* cubic Li2ZnSi in F-43m: r²SCAN net magnetization 0.00 Bohr magnetons per atom
* hexagonal Ba2B3S6F in P-6c2: HSE net magnetization 0.00 Bohr magnetons per atom
* hexagonal K4AuBO3 in P-6m2: r2SCAN+rVV10 net magnetization 0.00 Bohr magnetons per atom
* monoclinic Br3F in Cm: r2SCAN+rVV10 net magnetization 0.00 Bohr magnetons per atom
* tetragonal TlGaAs2 in I-42d: r2SCAN+rVV10 net magnetization 0.00 Bohr magnetons per atom
* orthorhombic Cs2BeTiO4 in Pnma: r²SCAN net magnetization 0.00 Bohr magnetons per atom
* CsCl-type CaTl in Pm-3m: r2SCAN+rVV10 net magnetization 0.00 Bohr magnetons per atom
* rhombohedral SrMg6Si4 in R-3c: r²SCAN net magnetization 0.00 Bohr magnetons per atom
* tetragonal ordered Sn0.5Si0.5O2 in I4_1/amd: HSE net magnetization 0.00 Bohr magnetons per atom
* tetragonal Li2SrCd2 in I4/mmm: r2SCAN+rVV10 net magnetization 0.00 Bohr magnetons per atom
* Ra2Ba3Ge3 in Fmmm: r²SCAN net magnetization 0.00 Bohr magnetons per atom
* hexagonal ScCu2Ga3 in P6/mmm: r²SCAN net magnetization 0.00 Bohr magnetons per atom
* cubic BiSbO3 in F-43m: r2SCAN+rVV10 net magnetization 0.00 Bohr magnetons per atom
* trigonal Li3Hg3Nb2O4 in P-3m1: r²SCAN net magnetization 0.00 Bohr magnetons per atom
* monoclinic ordered ZrNI0.5Cl0.5 in P2/m: r2SCAN+rVV10 net magnetization 0.00 Bohr magnetons per atom
* rhombohedral KPbHS2 in R3m: r2SCAN+rVV10 net magnetization 0.00 Bohr magnetons per atom
* monoclinic CuAuCl4 in C2/c: r2SCAN+D4 net magnetization 0.00 Bohr magnetons per atom
* rhombohedral InGaS3 in R3m: r2SCAN+rVV10 net magnetization 0.00 Bohr magnetons per atom
* tetragonal TiSi5N8 in I-4: r²SCAN net magnetization 0.00 Bohr magnetons per atom
* orthorhombic AuReO4 in Cmcm: r²SCAN net magnetization 0.00 Bohr magnetons per atom
* tetragonal Pt4CuGaGe in P4/mmm: r²SCAN net magnetization 0.00 Bohr magnetons per atom
* cubic PbCdO3 in Pm-3m: r2SCAN+rVV10 net magnetization 0.00 Bohr magnetons per atom
* trigonal Mg3ZrN in P3m1: r2SCAN+rVV10 net magnetization 0.00 Bohr magnetons per atom
* tetragonal Th2Bi in I4/mmm: r²SCAN net magnetization 0.00 Bohr magnetons per atom